With PBEsol's bands and phonons, by Fröhlich's formula, we obtain for antifluorite potassium sulphide a Fröhlich coupling constant α of the more strongly coupled carrier of 9.0. With PBEsol's bands and phonons, by Fröhlich's formula, we obtain for KNa2Sb (space group Fm-3m) a Fröhlich coupling constant α of the more strongly coupled carrier of 1.2. Calculations on K3InBr3Cl (space group Pm-3m) with PBEsol's bands and phonons, by Fröhlich's formula yield a Fröhlich coupling constant α of the more strongly coupled carrier of 6.1. With PBEsol's bands and phonons, by Fröhlich's formula, we obtain for K2LiYBi2 (space group P-4m2) a Fröhlich coupling constant α of the more strongly coupled carrier of 2.5. With PBEsol's bands and phonons, by Fröhlich's formula, we obtain for MgBe2As2 (space group P-3m1) a Fröhlich coupling constant α of the more strongly coupled carrier of 0.5. Calculations on KTlBr2 (space group P4/mmm) with PBEsol's bands and phonons, by Fröhlich's formula yield a Fröhlich coupling constant α of the more strongly coupled carrier of 4.2.